Calculated properties

crystal; space group; system; method; remark; result
GaCuBeSe3; P1; Cm ordered phase, 71% dissimilar pairs; HSE06; -; average volume per atom 20.3 Å3/atom
ordered Ga0.625Al0.375Se0.625S0.375; P3m1; at 6 GPa; rev-vdW-DF2; doubtful; CBM effective mass 0.43 mₑ
AuCo4Ta; F-43m; spin-paired calculation; HSEsol; doubtful: it includes the strain energy of another functional's geometry; energy difference ΔE relative to the calculation started from ferromagnetic (FM) order 780.7 meV per Co atom
HfBi2CaO6; R3; -; GGA-PBEsol; -; formation energy from the elements -2.36 eV atom⁻¹
ZnLi2Br2I2; P1; -; PET-MAD-S 1.6 (machine-learned potential); -; bulk elastic modulus 14 GPa
Sc4Sb2GeP; P-3m1; -; HISS; -; density of states within about 0.2 eV of the Fermi energy 0.255 states/eV per atom
CsCl-type iron monosilicide; -; under uniaxial strain of -0.5% in the [001] direction; N12; doubtful; average vF 1.816 10⁵ m/s
Ga2Ti2Fe; P4/mbm; -; GGA-PBEsol; -; magnetization M 0.17 μ_B/atom